Calculated properties

ordered Mg₀.₂₅Cd₀.₇₅O (space group Pm3̄m) / r²SCAN+rVV10 (remark: doubtful: it includes the strain energy of another functional's geometry) / mixing enthalpy with respect to Fm3̄m MgO and Fm3̄m CdO 108.2 meV atom⁻¹